r²SCAN gives Ni5Ga6 in Immm a density of 8.51 g/cm³, a cohesive energy of 4.03 eV/atom and a states at Fermi level of 0.398 per eV per atom.
r²SCAN linear response, Monte Carlo predicts that Ca2Nd2Cu3O8 in I4/mmm has a Néel temperature by linear response of 287 K.